## KNi3S3 [P63/m]
G0W0@r2SCAN results
λ_IMFP of electrons at an energy of 5 eV (G0W0): 1.2 nm
G0W0 hole lifetime at 2 eV: 3.3 fs
hole λ_inel (2 eV, G₀W₀): 0.2 nm

## Sc₂MgN [Pmmn]
r2SCAN, at 300 K with vibrations results
equilibrium volume at 300 K (r2SCAN + phonons): 17.66 A^3/atom

## PrZnSbO [P4/nmm]
DFT (r2SCAN) results
ε∞ (r2SCAN): 10.31

## ordered Ge₀.₂₅Si₀.₇₅ [P-4m2]
hybrid DFT (HSE06) results
theoretical band gap: 0.9 eV

## 1T-ZrS2 [P-3m1]
DFT (r2SCAN) results
total magnetic moment per atom: 0.0 μB/atom

## ZrMoGe [Pnma], (210) surface
DFT (r2SCAN) results
vacuum work function: 4.3 eV

## niobium iron antimonide half-Heusler
Meep, on r2SCAN+rVV10 with the gap of HSE06 results
extinction ratio of the wire grid at 193 nm: 24.0 dB
WGP transmittance at 193 nm: 35 %

## CuAu-type copper indium sulfide
Boltzmann equation in r2SCAN results
relative coherence contribution to the lattice thermal conductivity at 300 K (BTE, r2SCAN): 0.68 %
κL,max/κL,min (r2SCAN, 300 K): 1.17
lowest directional κL at 300 K (r2SCAN): 8.53 W/(m K)
mean relative phonon linewidth at 300 K (r2SCAN): 1.8 %
Tr(κL)/3 at 300 K from DFT (r2SCAN) and the Boltzmann transport equation: 9.49 W/(m K)
lab value: CuInS2 (chalcopyrite, I-42d): thermal conductivity = 0.037 W/(cm K)